DFT results

At the PBE0 level, Hf3GeO8 (I-42m, #121) shows a band gap by PBE0 of 7.15 eV.
According to PBE0, Bi15Mg32PO72 (P3, #143) has a band gap by PBE0 of 3.35 eV.
At the PBE0 level, Zn2FeTi2AsP6O24 (R3, #146) shows a band gap by PBE0 of 3.91 eV.
At the PBE0 level, Bi28Mo2O47 (P1, #1) shows a band gap by PBE0 of 3.24 eV.
According to PBE0, alacranite (As8S9) (P2/c) has a band gap by PBE0 of 3.08 eV.
According to PBE0, InNb3O9 (P2_1/m, #11) has a band gap by PBE0 of 4.77 eV.
At the PBE0 level, CaTeO3 (P21) shows a band gap by PBE0 of 5.16 eV.
At the PBE0 level, SrCaHf7O16 (R3, #146) shows a band gap by PBE0 of 6.89 eV.